With SevenNet-0 (machine-learned potential), we obtain for the (11-20) surface of Ga3As2Sb [#156] (6.2 Å thick film) an E_surf of 0.44 J m⁻².